Simulation summary

MoOBr<sub>2</sub>* → MoOBr* + Br* on Mo(111) was studied in harmonic transition-state theory on RPBE//rev-vdW-DF2 (remark: the saddle has no imaginary mode on a rigid slab), where its base-10 logarithm of the forward reaction rate constant in s⁻¹ at 200 °C equals 11.4, its base-10 logarithm of the forward reaction rate constant in s⁻¹ at 300 °C equals 11.7, its base-10 logarithm of the forward reaction rate constant in s⁻¹ at 400 °C equals 11.8 and its log10 of the site-normalized backward rate constant in s⁻¹ at unit coverages, 300 °C equals 8.9.

Within harmonic transition-state theory on r2SCAN+rVV10//rev-vdW-DF2, the surface dissociation step O<sub>2</sub>(ad) → 2 O(ad) on ruthenium(10-15) (remark: the same calculation in rev-vdW-DF2 missed its lab check on barriers; it probably has a faster way to split) is found to have a base-10 logarithm of the forward reaction rate constant in s⁻¹ at 200 °C of 12.8, a base-10 logarithm of the forward reaction rate constant in s⁻¹ at 300 °C of 12.9, a base-10 logarithm of the forward reaction rate constant in s⁻¹ at 400 °C of 12.9, a log10 of the site-normalized backward rate constant in s⁻¹ at unit coverages, 300 °C of -20.2 and a log₁₀ of the surface reaction probability per collision from the gas phase at 300 °C of 0.0.